Calculated properties

## BeGeAs2 (I-42d), interstitial H
r2SCAN with HSE06 band edges results
(+1/-1) CTL above the VBM: 0.87 eV
(+1/-1) CTL below the CBM: 0.43 eV